Crystal & Case & Theory & Activation energy for barium migration by the vacancy mechanism along the most favourable path, calculated with HSE06 [eV] \\
\hline
orthorhombic barium disilicide & ion: Ba, by: vacancy, directions: 1 & a search for hops corrected in HSE06 (with a learned potential, which alone relaxed some or all structures) & 1.10 \\